According to ωB97M-V/SMD//B3LYP-D4, the fourth transition state in the aqueous cleavage of the Si-N bond of Si(NH2)F2-NHSiH3 (a cluster model of silicon nitride) by water (helped by H3PO4) (3 further explicit waters, etchant at 1 mol/L, associative path; at this point: H transfer) has a Si-N Wiberg bond order (bond to the leaving group) of 0.47, an intrinsic atomic orbital charge on the central Si of 1.87 e and an intrinsic atomic orbital charge on the leaving N of -0.93 e.
According to ωB97M-V/SMD//B3LYP-D4, the fifth intermediate in the aqueous cleavage of the Si-N bond of Si(NH2)3-NHSi(CH3)3 (a cluster model of SiCN) by acid hydrolysis with H3O⁺ (3 further explicit waters, etchant at 1 mol/L, associative path; at this point: adduct) has a Si-N Wiberg bond order (bond to the leaving group) of 0.45, an intrinsic atomic orbital charge on the central Si of 1.73 e, an intrinsic atomic orbital charge on the leaving N of -0.91 e and a Si-O Wiberg bond order (new bond) of 0.69.
At the ωB97M-V/SMD//B3LYP-D4 level, the sixth transition state in the aqueous cleavage of the Si-N bond of Si(CH3)(NH2)2-NHSiH3 (a cluster model of SiCN) by HF (3 further explicit waters, etchant at 1 mol/L, associative path; at this point: H transfer) shows a Si-N Wiberg bond order (bond to the leaving group) of 0.38, an intrinsic atomic orbital charge on the central Si of 1.69 e and an intrinsic atomic orbital charge on the leaving N of -0.92 e.
According to ωB97M-V/SMD//B3LYP-D4, the intermediate of the Si(OH)₃-NHCH₃ + H₃PO₄ reaction (SiCN cluster model, Si–N cleavage, in water) (3 further explicit waters, etchant at 1 mol/L, associative path; at this point: adduct) has a Si-N Wiberg bond order (bond to the leaving group) of 0.42, an intrinsic atomic orbital charge on the central Si of 1.85 e and an intrinsic atomic orbital charge on the leaving N of -0.62 e.
According to ωB97M-V/SMD//B3LYP-D4, the fifth transition state in the aqueous cleavage of the Si-N bond of Si(NH2)3-N(SiH3)2 (a cluster model of silicon nitride) by HF with acetic acid (3 further explicit waters, etchant at 1 mol/L, its parts already together, associative path; at this point: H transfer) has a Si-N Wiberg bond order (bond to the leaving group) of 0.51, an intrinsic atomic orbital charge on the central Si of 1.74 e and an intrinsic atomic orbital charge on the leaving N of -1.22 e.
At the ωB97M-V/SMD//B3LYP-D4 level, the first transition state in the aqueous cleavage of the Si-N bond of Si(OH)3-NH2 (a cluster model of silicon nitride) by acid hydrolysis with H3O⁺ (1 further explicit water, etchant at 1 mol/L, associative path; at this point: Si-O forms) shows a Si-N Wiberg bond order (bond to the leaving group) of 0.51, an intrinsic atomic orbital charge on the central Si of 1.90 e, an intrinsic atomic orbital charge on the leaving N of -0.78 e and a Si-O Wiberg bond order (forming bond) of 0.21.
According to ωB97M-V/SMD//B3LYP-D4, the third transition state in the aqueous cleavage of the Si-N bond of Si(NH2)3-NHSiH3 (a cluster model of silicon nitride) by water (helped by NH4⁺) (3 further explicit waters, etchant at 1 mol/L, associative path; at this point: H transfer) has a Si-N Wiberg bond order (bond to the leaving group) of 0.67, an intrinsic atomic orbital charge on the central Si of 1.73 e and an intrinsic atomic orbital charge on the leaving N of -1.18 e.
According to ωB97M-V/SMD//B3LYP-D4, TS2 for Si–N bond cleavage in Si(NH₂)₂(OH)–N(SiH₃)₂ (silicon nitride cluster model) by OH⁻ in water (3 further explicit waters, etchant at 1 mol/L, associative path; at this point: Si-N breaks) has a Si-N Wiberg bond order (bond to the leaving group) of 0.23, an intrinsic atomic orbital charge on the central Si of 1.78 e and an intrinsic atomic orbital charge on the leaving N of -1.35 e.
According to ωB97M-V/SMD//B3LYP-D4, intermediate 2 of the aqueous Si(NH₂)₃-NHSiH₃ + H₂PO₄⁻ reaction (silicon nitride cluster model, Si–N cleavage) (3 further explicit waters, etchant at 1 mol/L, associative path; at this point: adduct) has a Si-N Wiberg bond order (bond to the leaving group) of 0.42, an intrinsic atomic orbital charge on the central Si of 1.73 e, an intrinsic atomic orbital charge on the leaving N of -0.93 e and a Si-O Wiberg bond order (new bond) of 0.66.
At the ωB97M-V/SMD//B3LYP-D4 level, the second intermediate in the aqueous cleavage of the Si-N bond of Si(NH2)(OH)2-N(SiH3)2 (a cluster model of silicon nitride) by water (3 further explicit waters, in pure water, associative path; at this point: adduct) shows a Si-N Wiberg bond order (bond to the leaving group) of 0.40, an intrinsic atomic orbital charge on the central Si of 1.83 e and an intrinsic atomic orbital charge on the leaving N of -1.13 e.
According to ωB97M-V/SMD//B3LYP-D4, aqueous Si(OH)2-NH in the ring Si(OH)2NH(SiH2NH)3 (pre-attack state, target bond denoted by the dash) has a Si-N Wiberg bond order (bond to the leaving group) of 0.78, an intrinsic atomic orbital charge on the central Si of 1.86 e, an intrinsic atomic orbital charge on the leaving N of -1.21 e, a HOMO energy of -9.544 eV and a LUMO energy (may be a diffuse state) of 0.787 eV.
According to ωB97M-V/SMD//B3LYP-D4, the first transition state in the aqueous cleavage of the Si-N bond of Si(NH2)3-NHSi(NH2)3 (a cluster model of silicon nitride) by HF with H3O⁺ (3 further explicit waters, etchant at 1 mol/L, its parts already together, associative path; at this point: Si-F forms) has a Si-N Wiberg bond order (bond to the leaving group) of 0.78, an intrinsic atomic orbital charge on the central Si of 1.75 e, an intrinsic atomic orbital charge on the leaving N of -1.18 e and a Si-F Wiberg bond order (forming bond) of 0.16.